C49 ZrSi2 (010)/tetragonal Cu2CdSnS4 (001) interface
functional: r2SCAN+rVV10
remark: this method failed a lab check: work of separation
W_sep: 2.39 J m-2

cubic Fe (110)/delafossite CuCrO2 (1-102) interface, coincidence cell 2
functional: r2SCAN+rVV10
remark: this method failed a lab check: work of separation
W_sep: 2.00 J m-2

P2/c GdTaO4(001) on Cmcm Ta3N5(110)
functional: r2SCAN+rVV10
W_sep: 1.49 J m-2
smallest cross-interface atomic separation: 2.01 angstrom
interface dipole: -0.361 eV

fcc Ni (100)/cubic Ge (100) interface
functional: r2SCAN+rVV10
remark: this method failed a lab check: work of separation
W_sep: 2.94 J m-2

cubic BP (111)B/hexagonal MoSe2 (0001) interface
functional: r2SCAN+rVV10
W_sep: 0.451 J m-2
smallest cross-interface atomic separation: 3.39 angstrom
interface dipole: 0.502 eV

Cmc21 HfGeTe4(010) on Pm-3m SrTiO3(110)
functional: r2SCAN+rVV10
W_sep: 0.356 J m-2
smallest cross-interface atomic separation: 2.86 angstrom
interface dipole: -0.202 eV

delafossite PtCoO2 (01-12)/orthorhombic PbBi2S4 (001) interface
functional: r2SCAN+rVV10
remark: this method failed a lab check: work of separation
W_sep: 1.03 J m-2

cubic K2SiF6 (110)/cubic Cu3VS4 (110) interface
functional: r2SCAN+rVV10
W_sep: 0.588 J m-2
smallest cross-interface atomic separation: 2.02 angstrom
interface dipole: -0.399 eV

cubic PbS (100)/hexagonal NaO (10-10) interface
functional: r2SCAN+rVV10
W_sep: 0.740 J m-2
smallest cross-interface atomic separation: 2.51 angstrom
interface dipole: 1.74 eV

orthorhombic Ba2ZnAs2 (010)/tetragonal HfO2 (101) interface
functional: r2SCAN+rVV10
W_sep: 0.852 J m-2
smallest cross-interface atomic separation: 2.75 angstrom
interface dipole: -1.82 eV

tetragonal Sr3Ti2O7 (001)/tetragonal SrS2 (001) interface
functional: r2SCAN+rVV10
W_sep: 0.366 J m-2
smallest cross-interface atomic separation: 3.19 angstrom
interface dipole: -0.403 eV

Pm-3m SrZrO3(100) on I4/mmm Ba2SnO4(001)
functional: r2SCAN+rVV10
W_sep: 2.57 J m-2
smallest cross-interface atomic separation: 2.12 angstrom
interface dipole: 1.12 eV